Computed values

r2SCAN+rVV10 predicts that C$_{16}$H$_{14}$IN$_{3}$O$_{2}$ [P1] (remark: doubtful) has an electron band mass of 5.91 m0.
DD-RSH-CAM predicts that Al$_{2}$Pb$_{2}$O$_{5}$ [Immm] has a theoretical energy gap of 4.25 eV.
r2SCAN meta-GGA predicts that In$_{4}$BAs$_{4}$Sb [R3m] has an average volume per atom of 26.9 Å³/atom.
MACE-MPA-0 (machine-learned potential) gives Ge2Si3 [Imma] (-1% biaxial strain in the (010) plane) an average volume per atom of 21.1 Å³/atom.
r2SCAN meta-GGA gives Ni$_{6}$Fe$_{6}$CoMn$_{3}$ [I4mm] (uniaxial [001] strain of +3%) an average volume per atom of 11.8 Å³/atom.
r2SCAN meta-GGA predicts that Co$_{5}$Ta$_{4}$Ti [P4/mmm] has a N(E) within ~0.2 eV of E$_{F}$ of 0.912 states/eV per atom.
r2SCAN meta-GGA gives delta-SnAu [P6$_{3}$/mmc] ((0001) in-plane biaxial strain of -1%) a lattice strain Δd/d$_{0}$ of the (0001) planes of 0.715 %.
HSE06 hybrid DFT predicts that CuLaGe [P$\bar{6}$m2] ((0001)-plane biaxial strain: +1.5%, cell clamped out of plane) (remark: without LO-TO splitting) has an ω$_{max}$(Γ) of 193 cm^-1.
HSE06+D3 predicts that C$_{14}$H$_{24}$Sn$_{2}$ [C2/m] has an average volume per atom of 10.9 Å³/atom.
WC gives YRuF$_{6}$ [R$\bar{3}$m] a net magnetic moment μ of 0.12 μ_B/atom.
r2SCAN meta-GGA gives Rb2NiF4 [I4/mmm] (spins up-up-down) a maximum atom-resolved spin moment of 1.780 Bohr magnetons and an energy relative to the FM-initialized state of 0.008 meV per Ni atom.
HSE06 hybrid DFT predicts that Ta$_{2}$SrPb$_{3}$O$_{9}$ [P$\bar{3}$m1] has an average volume per atom of 15.7 Å³/atom.
SevenNet-l3i5 (machine-learned potential) predicts that CaCdMo2O8 [I-4] has an average volume per atom of 13.3 Å³/atom.
r2SCAN meta-GGA gives 1T-PdSe2 [P-3m1] a reflectance at 589 nm of 73.21 %, an index of refraction at 589 nm of 2.592, an optical extinction coefficient at a wavelength of 589 nm of 5.079, an index of refraction at 193 nm of 1.397 and an optical extinction coefficient at a wavelength of 193 nm of 0.765.
PET-OMat-S (machine-learned potential) predicts that MoIn$_{6}$O$_{12}$ [R$\bar{3}$] has an elastic modulus C$_{44}$ of 68.69 GPa, a Poisson's ratio (Voigt–Reuss–Hill average) of 0.321, a longitudinal acoustic velocity (polycrystalline average) of 5.811 km/s, a polycrystalline shear wave velocity of 2.982 km/s and a Debye temperature from elastic wave velocities of 425.4 K.
r2SCAN meta-GGA gives CuTaVO6 [P-1] (P-1 order with 67% unlike pairs) (remark: not the ground state; doubtful) an electron band mass of 2.53 m0.